Calculated properties

| Compound | Symmetry | System | Theory | Result | observed |
|---|---|---|---|---|---|
| tetragonal Li2MgSiSe4 | I-4 | - | PET-MAD-S 1.6 (machine-learned potential) | bulk modulus 35 GPa | - |
| trigonal Ni2Zn2Ge | P-3m1 | - | r²SCAN | volume 13.4 Å^3/atom | - |
| tetragonal MoCuNi2 | I-4m2 | - | r2SCAN+rVV10 | volume 11.8 Å^3/atom | - |
| Cd2WMoN4 | P-6m2 | - | PBEsol+DMFT | maximum PM-phase persistent d-shell moment 0.000 μB; largest instantaneous d-shell magnetic moment 1.667 μB; mass enhancement m*/m 1.024 | - |
| tetragonal MgScNO | P4/mmm | external pressure of 5 GPa | r²SCAN | unit cell dimension a 3.089 Å; c 4.335 Å; ρ_calc 3.985 g/cm3; mean distance to the closest neighbouring atom 2.167 Å; shortest center-to-vertex distance in the Mg coordination polyhedron 2.167 Å; longest Mg bond length in the first coordination shell 2.184 Å | - |
| orthorhombic Tl2PdCl3Br | Amm2 | -1.6% [001] uniaxial strain | HSE06 | calculated Eg (direct) 2.637 eV | - |
| high-pressure clinoenstatite (MgSiO3) | C2/c | -0.75% (001) biaxial strain | MS1 | calculated Eg 5.44 eV | unstrained MgSiO3 (enstatite, Pbca): band gap = 8.8 eV (300 K, normal-incidence specular reflectance) |
| Sr2Zn2OSe2F2 | I4/mmm | - | r2SCAN+D4 | lowest optical-branch frequency at the BZ center (negative for an imaginary mode) -30.63 cm⁻¹; ε∞ (isotropic average) 4.717; static refractive index n(0) averaged over directions 2.172; Δn (ne − no) -0.217 | - |